Co2MnPd (P4/nmm); PBEsol+DMFT; largest long-lived d-shell local moment in the paramagnetic state: 2.877 Bohr magnetons; largest unscreened (instantaneous) d-shell local moment: 3.219 Bohr magnetons
Mn5HgS4Se2 (No. 156); PBEsol+DMFT; largest long-lived d-shell local moment in the paramagnetic state: 4.821 Bohr magnetons; largest unscreened (instantaneous) d-shell local moment: 4.840 Bohr magnetons
Fe10CoPd (No. 12); PBEsol+DMFT; largest long-lived d-shell local moment in the paramagnetic state: 2.350 Bohr magnetons; largest unscreened (instantaneous) d-shell local moment: 2.644 Bohr magnetons
VAs2 (vanadium diarsenide) (No. 139); PBEsol+DMFT; largest long-lived d-shell local moment in the paramagnetic state: 0.339 Bohr magnetons; largest unscreened (instantaneous) d-shell local moment: 1.932 Bohr magnetons; quasiparticle mass renormalization: 1.295
PtPdSe3S (No. 1); PBEsol+DMFT; largest long-lived d-shell local moment in the paramagnetic state: 0.011 Bohr magnetons; largest unscreened (instantaneous) d-shell local moment: 0.988 Bohr magnetons
CrRu2Ir6 (C2/m), +1.6% biaxial strain in the (001) plane; PBEsol+DMFT; largest long-lived d-shell local moment in the paramagnetic state: 0.450 Bohr magnetons; largest unscreened (instantaneous) d-shell local moment: 2.114 Bohr magnetons; quasiparticle mass renormalization: 1.133
Ni3Pt4Cu (No. 123), +2% uniaxial strain along [001]; PBEsol+DMFT; largest long-lived d-shell local moment in the paramagnetic state: 0.345 Bohr magnetons; largest unscreened (instantaneous) d-shell local moment: 1.060 Bohr magnetons; quasiparticle mass renormalization: 1.550
Rb2CoF4 (No. 139); PBEsol+DMFT; largest long-lived d-shell local moment in the paramagnetic state: 2.931 Bohr magnetons; largest unscreened (instantaneous) d-shell local moment: 2.942 Bohr magnetons
SrTiH4 (No. 166); PBEsol+DMFT; largest long-lived d-shell local moment in the paramagnetic state: 0.664 Bohr magnetons; largest unscreened (instantaneous) d-shell local moment: 1.794 Bohr magnetons; quasiparticle mass renormalization: 1.767
Mn2IrCo2PtAl2 (No. 74); PBEsol+DMFT; largest long-lived d-shell local moment in the paramagnetic state: 3.583 Bohr magnetons; largest unscreened (instantaneous) d-shell local moment: 3.739 Bohr magnetons
Lu3NiAl3Ge2 (P-62m); PBEsol+DMFT; largest long-lived d-shell local moment in the paramagnetic state: 0.069 Bohr magnetons; largest unscreened (instantaneous) d-shell local moment: 1.000 Bohr magnetons; quasiparticle mass renormalization: 1.050
FeCu2 (No. 69), +0.75% biaxial strain in the (001) plane; PBEsol+DMFT (remark: not the ground state); largest long-lived d-shell local moment in the paramagnetic state: 2.076 Bohr magnetons; largest unscreened (instantaneous) d-shell local moment: 2.465 Bohr magnetons
Fe2Cu4InGa (No. 123), on the lattice of Fe2Rh4InGa; PBEsol+DMFT; largest long-lived d-shell local moment in the paramagnetic state: 2.501 Bohr magnetons; largest unscreened (instantaneous) d-shell local moment: 2.682 Bohr magnetons
Sr2NiO3F (No. 129); PBEsol+DMFT; largest long-lived d-shell local moment in the paramagnetic state: 0.939 Bohr magnetons; largest unscreened (instantaneous) d-shell local moment: 1.428 Bohr magnetons; quasiparticle mass renormalization: 3.146
Nb3B2 (No. 127), +2% uniaxial strain along [110]; PBEsol+DMFT; largest long-lived d-shell local moment in the paramagnetic state: 0.090 Bohr magnetons; largest unscreened (instantaneous) d-shell local moment: 1.693 Bohr magnetons; quasiparticle mass renormalization: 1.070
Fe4Ni2InGa (No. 115); PBEsol+DMFT; largest long-lived d-shell local moment in the paramagnetic state: 2.519 Bohr magnetons; largest unscreened (instantaneous) d-shell local moment: 2.735 Bohr magnetons
Hf2Pt2Co2ZnGa (P-4m2); PBEsol+DMFT; largest long-lived d-shell local moment in the paramagnetic state: 0.937 Bohr magnetons; largest unscreened (instantaneous) d-shell local moment: 1.571 Bohr magnetons; quasiparticle mass renormalization: 2.877
CaV3O8 (No. 11); PBEsol+DMFT; largest long-lived d-shell local moment in the paramagnetic state: 0.922 Bohr magnetons; largest unscreened (instantaneous) d-shell local moment: 1.593 Bohr magnetons
Mo2ZnO4 (No. 227), -1.5% uniaxial strain along [110]; PBEsol+DMFT; largest long-lived d-shell local moment in the paramagnetic state: 0.517 Bohr magnetons; largest unscreened (instantaneous) d-shell local moment: 1.804 Bohr magnetons; quasiparticle mass renormalization: 1.541
Ti2VSnSe8 (No. 156); PBEsol+DMFT; largest long-lived d-shell local moment in the paramagnetic state: 1.080 Bohr magnetons; largest unscreened (instantaneous) d-shell local moment: 2.051 Bohr magnetons; quasiparticle mass renormalization: 1.874
YMn2B2 (I4/mmm); PBEsol+DMFT; largest long-lived d-shell local moment in the paramagnetic state: 0.857 Bohr magnetons; largest unscreened (instantaneous) d-shell local moment: 2.084 Bohr magnetons; quasiparticle mass renormalization: 2.128
CuSiS2Se (No. 12), +2.4% biaxial strain in the (001) plane; PBEsol+DMFT; largest long-lived d-shell local moment in the paramagnetic state: 0.080 Bohr magnetons; largest unscreened (instantaneous) d-shell local moment: 0.459 Bohr magnetons; quasiparticle mass renormalization: 1.048
Fe3Co (No. 71), +4.5% biaxial strain in the (010) plane; PBEsol+DMFT; largest long-lived d-shell local moment in the paramagnetic state: 2.325 Bohr magnetons; largest unscreened (instantaneous) d-shell local moment: 2.642 Bohr magnetons
TaTi (P4/nmm); PBEsol+DMFT; largest long-lived d-shell local moment in the paramagnetic state: 0.313 Bohr magnetons; largest unscreened (instantaneous) d-shell local moment: 1.662 Bohr magnetons; quasiparticle mass renormalization: 1.173
Ba2FePbN6 (No. 123); PBEsol+DMFT; largest long-lived d-shell local moment in the paramagnetic state: 1.249 Bohr magnetons; largest unscreened (instantaneous) d-shell local moment: 2.092 Bohr magnetons
BaCr2O5 (No. 59), +1.5% uniaxial strain along [001]; PBEsol+DMFT; largest long-lived d-shell local moment in the paramagnetic state: 1.923 Bohr magnetons; largest unscreened (instantaneous) d-shell local moment: 2.290 Bohr magnetons
Ca4Ni4Pb (No. 12); PBEsol+DMFT; largest long-lived d-shell local moment in the paramagnetic state: 0.097 Bohr magnetons; largest unscreened (instantaneous) d-shell local moment: 0.924 Bohr magnetons; quasiparticle mass renormalization: 1.335
MnPt9Au2 (No. 123), +0.75% biaxial strain in the (100) plane; PBEsol+DMFT; largest long-lived d-shell local moment in the paramagnetic state: 4.026 Bohr magnetons; largest unscreened (instantaneous) d-shell local moment: 4.127 Bohr magnetons
CuGa2S4 (No. 164); PBEsol+DMFT; largest long-lived d-shell local moment in the paramagnetic state: 0.079 Bohr magnetons; largest unscreened (instantaneous) d-shell local moment: 0.528 Bohr magnetons; quasiparticle mass renormalization: 1.060
Fe2ZnSi (No. 123); PBEsol+DMFT; largest long-lived d-shell local moment in the paramagnetic state: 0.525 Bohr magnetons; largest unscreened (instantaneous) d-shell local moment: 1.705 Bohr magnetons; quasiparticle mass renormalization: 1.666
γ′-TiCo3, -1.5% uniaxial strain along [111]; PBEsol+DMFT; largest long-lived d-shell local moment in the paramagnetic state: 0.303 Bohr magnetons; largest unscreened (instantaneous) d-shell local moment: 1.618 Bohr magnetons; quasiparticle mass renormalization: 1.591
CoPt7 (No. 225), -1% biaxial strain in the (001) plane; PBEsol+DMFT; largest long-lived d-shell local moment in the paramagnetic state: 1.873 Bohr magnetons; largest unscreened (instantaneous) d-shell local moment: 2.000 Bohr magnetons